Computed values

Formula  Space group  System  Theory  Remark  Electron band mass [mₑ]
MgPb3O4 (magnesium lead oxide)  I4mm, No. 107  +2.25% biaxial strain in the (001) plane, other dimensions held  rev-vdW-DF2  -  0.56
K4ZnHgCl8  Pm  -  r2SCAN  -  0.89
ZnCdSe2 (zinc cadmium selenide)  P3m1, No. 156  +1.2% biaxial strain in the (0001) plane  PBE  -  0.07
W2MoS6 (tungsten molybdenum sulfide)  -  2D form, +2.4% uniaxial strain along a shortest lattice vector  PBE  -  0.36
zirconium(IV) bromide  P2/c, No. 13  -  optB86b-vdW  doubtful: the k-points may have missed a band edge, or a crossing of bands  3.15
Sr2ZrSnO6 (strontium zirconium tin oxide)  I4/m, No. 87  +0.75% biaxial strain in the (001) plane  r2SCAN  -  0.53
zinc tin trioxide  R32, No. 155  on the lattice of CdSnO3  PBE+D3  -  0.11
SiGe  R3m, No. 160  -  PBE  doubtful  0.26
TaVO5 (tantalum vanadium oxide)  P2/m, No. 10  at 20 GPa  PBEsol  doubtful  0.60
ZrSi5N8  F-43m, No. 216  -  PBEsol  -  0.50
Sn3GeO8  Immm, No. 71  +1.5% biaxial strain in the (100) plane  PBEsol  -  0.18
Ge3Si3N8  R3, No. 146  -  BLYP  -  0.38
GeSi9  I-4m2, No. 119  -  r2SCAN  -  0.26
Li2NbVF6 (lithium niobium vanadium fluoride)  R3, No. 146  +1.12% shear strain between [0001] and [11-20]  PBEsol  doubtful  2.47
WMoO6  P4/mmm  -  PBE  doubtful: the gap is so narrow that the bands may be inverted  0.22
BaAl2HfO6 (barium aluminum hafnium oxide)  P4/mmm, No. 123  -  optB88-vdW  -  0.57
bayerite H3AlO3  P2_1/c, No. 14  -3% biaxial strain in the (100) plane  PBE+D3  -  0.44
MgCd3S3Se  R3m, No. 160  -  PBE  -  0.13
lead(II) selenate  C2/c, No. 15  -  PBE  doubtful  1.13
ScPb2NbO6 (scandium lead niobium oxide)  Amm2, No. 38  -  PBEsol  doubtful  0.92
LuZn3PAs2  P-6m2  -1% uniaxial strain along [0001]  rev-vdW-DF2  -  0.08
SnGeSi2O8  P1, No. 1  +1.5% uniaxial strain along [001], other dimensions held  PBEsol  -  1.03
YIn2N3 (yttrium indium nitride)  C2/c, No. 15  -  r2SCAN  -  0.16
CdZnSeTe  Pm  -  PBE  -  0.07
Mo4SSe7  Pm, No. 6  -1% uniaxial strain along [100]  GFN1-xTB (tight binding)  doubtful: it relaxed to a cell whose proportions differ from the given one's by over 8%  1.03
ScCdInO4 (scandium cadmium indium oxide)  Imma, No. 74  +3% uniaxial strain along [100], other dimensions held  r2SCAN  -  0.27
lutetium orthoniobate  P-4m2, No. 115  -  PBEsol  doubtful  0.60
TaNbO5 (tantalum niobium oxide)  C2/m, No. 12  -2.4% uniaxial strain along [010]  r2SCAN  -  0.90
alpha-cristobalite-like CO2  P41212  -3.6% biaxial strain in the (001) plane  LDA  -  0.84
Al2InN3 (aluminum indium nitride)  P-3m1, No. 164  +1% biaxial strain in the (0001) plane  PBEsol+D3  -  0.34
HfSnSSe3  P3m1, No. 156  +2% biaxial strain in the (0001) plane  PBE+D3(BJ)  -  0.41
Ga3InO6 (gallium indium oxide)  Cm, No. 8  at 4 GPa  PBE  -  0.20